When CH3F* → CH3* + F* on the Si-terminated CoSi2(111) surface is calculated with r²SCAN+rVV10//rev-vdW-DF2 (remark: not checked against measurements), the reaction energy (each species adsorbed separately) is -2.20 eV.

We ran optB88-vdW//rev-vdW-DF2 on CCHCHCHC* → CHCHCHC* + C* on the Si/Ti-terminated C54-TiSi2(131) surface (a < b < c) (remark: not checked against measurements; the surface itself rearranges) and found that its reaction energy (each species adsorbed separately) is 0.25 eV.

When the etch step (*Si)2GeF2 → the surface without it + GeF2(g) (GeF2 leaving; once the site has reacted with 1 F2; Ge in place of the reacting Si atom) on Si(100)-(2×1), with one F on each dimer atom (1.18 nm² cell) is calculated with RPBE//r²SCAN+rVV10 (remark: r2SCAN+rVV10 missed its lab check on desorption), the reaction energy (to the separated products) is 0.99 eV and the desorption energy of the gaseous product is -0.28 eV.

When the reaction HfCp(NMe2)3 → C11H22HfN3* + H* (by C-H scission; HfCp(NMe2)3 = (cyclopentadienyl)tris(dimethylamido)hafnium) at a full inhibitor layer of pyrrole (bound by pyrrole → C4H4N* + ½ H2; 4.7 per nm²) on pristine W(110) (1.48 nm² surface unit cell) is calculated with optB88-vdW//r²SCAN+rVV10 (remark: not checked against measurements; a product has no bond to the surface, and might desorb), the reaction energy (from the separated reactants to the adsorbed products) is -0.28 eV.

When the reaction [C2H3O2]* + Ru(chd)(CO)3 → [C2H3O2]Ru(chd)(CO)2* + CO (Ru(chd)(CO)3 = tricarbonyl(1,3-cyclohexadiene)ruthenium) at a full inhibitor layer of acetic acid (bound by AcOH + OH* → C2H3O2* + H2O; 3.4 per nm²) on a-SiO2 (4.1 OH/nm²) (1.45 nm² surface unit cell) is calculated with optB88-vdW//r²SCAN+rVV10 (remark: not checked against measurements; one patch of a glass that a learned potential made; the slab has a lower form), the reaction energy (from the separated reactants to the adsorbed products) is 0.32 eV and the reaction energy (from the separated reactants to the separated products) is 0.65 eV.

We ran RPBE//rev-vdW-DF2 on the reaction CH2C(O)CHC(C)O* → CHC(O)CHC(C)O* + H* on Mo(111) (remark: not checked against measurements) and found that its reaction energy (each species adsorbed separately) is 0.16 eV.

We ran rev-vdW-DF2 on SiCl3CH3* → SiCl2CH3* + Cl* on the Si-terminated TaSi2(10-12) surface (remark: not checked against measurements) and found that its reaction energy (each species adsorbed separately) is -0.80 eV.

When the reaction CH2C(CH)O* → CHCO* + CH2* on Cu(111) is calculated with rev-vdW-DF2 (remark: not checked against measurements), the reaction energy (each species adsorbed separately) is 0.52 eV.